near-interface O vacancy with added NH, for a-HfO2 on a-In2O3, distance from interface 1 into the amorphous In2O3: 1.3 Å by TASK (remark: one site in one model; the glass itself may hold the carrier; the passivant doesn't stay bonded at the defect; the defect moves or rebonds away from this site; includes a wider rearrangement of the stack; an unsure charge correction; its depth differs with its charge; the same calculation in HSE06 missed its lab check) -> +6/+5 CTL referenced to the VBM of amorphous In2O3 1.14 eV